formula	space group	case	functional	remark	result	measured
tetragonal Al2Os	I4/mmm	-	r²SCAN+rVV10	-	V/N 13.7 Å^3/atom	-
SnS	Pca21	-	r²SCAN+rVV10	-	net spin moment 0.00 μB per atom	-
tetragonal IrRh5As3	I-4m2	-	r²SCAN	-	ρ 11.15 g cm⁻³; energy above the convex hull of competing phases 38 meV/atom; atomization energy per atom 5.22 eV per atom; total density of states (TDOS) at EF 0.34 per eV per atom	-
orthorhombic Cd2PbS3	Pmn21	-	r²SCAN+rVV10	-	formation energy per atom -0.69 eV per atom	-
monoclinic Cu2AgO4	P21/c	-	r²SCAN	-	bulk modulus 80 GPa	-
triclinic Ag23PbHgO32P7	P1	-	r²SCANh	-	formation energy per atom -1.13 eV per atom	-
orthorhombic Cd2MgCs2Te4	Ibam	-	r²SCAN+rVV10	-	formation energy per atom -0.99 eV per atom	-
Sr4ThO2(O2)4	I4/m	(121) surface	r²SCAN	-	surface energy 0.48 J/m^2	-
hexagonal AlAu2Sc	P63/mmc	-	revTPSS	-	net spin moment 0.00 μB per atom	-
TaRe3N6	P63/mcm	rich: N	r²SCAN	-	γ (most stable face and termination, N-rich limit) 1.20 J/m^2	-
orthorhombic ZrLi4O4	Cmcm	-	r²SCAN	-	ρ 3.19 g cm⁻³; energy above the convex hull of competing phases 58 meV/atom; atomization energy per atom 5.18 eV per atom	ZrLi4O4 (monoclinic, Cc): density = 3.86 g/cm³
Mo3GaSi5	Pnma	-	r²SCAN	-	formation energy per atom -0.37 eV per atom	-
tetragonal Y2Gd5CaN8	I4/mmm	-	r²SCAN	-	shear elastic modulus 101 GPa; E 248 GPa	-
Tm2O2Te	C2/c	-	r²SCAN	4f levels left out	theoretical bandgap energy 1.93 eV	-
ScAlO3 perovskite	Pnma	-	r²SCAN	-	formation energy per atom -3.58 eV per atom	-
orthorhombic RhY2Ge6(001) surface	Cmce	-	RPBE	on (001), next to Ge	RPBE activation energy for H2O dissociation from the gas phase 0.60 eV; H2O dissociation TS energy (RPBE) 0.60 eV; final-state energy EFS for H2O dissociation (adjacent fragments, RPBE) -0.13 eV	-
tetragonal AlCd2CuTe4	I-42m	-	r²SCAN+rVV10	-	ρ 5.60 g cm⁻³; energy above the convex hull of competing phases 14 meV/atom; atomization energy per atom 3.01 eV per atom	-
tetragonal Sn6AgPt3(112) surface	I4/mmm	-	r²SCAN	-	surface energy 0.52 J/m^2	-
FeB-type NiY	-	-	r²SCAN	-	ρ 6.09 g cm⁻³; energy above the convex hull of competing phases -28 meV/atom; atomization energy per atom 4.76 eV per atom; total density of states (TDOS) at EF 0.70 per eV per atom	-
Ti13C12Bi	P3m1	-	PBEsol	-	ρ 5.83 g cm⁻³; energy above the convex hull of competing phases 28 meV/atom; total density of states (TDOS) at EF 0.16 per eV per atom	-
orthorhombic ScDyS3	Pnma	-	r²SCAN+rVV10	-	V/N 20.9 Å^3/atom	-
rhombohedral Os2Re3ZrSc2(12-32) surface	R-3m	-	r²SCAN	-	surface energy 2.73 J/m^2	-
trigonal Al5GaO9	P3c1	-	an optimally tuned hybrid (PBE-based, with a spin-orbit correction)	-	theoretical direct–fundamental bandgap difference (optimally tuned hybrid functional) 0.02 eV	-
tetragonal Be5Cd2Hg3Te10	I-42d	-	r²SCAN+rVV10	-	formation energy per atom -0.37 eV per atom	-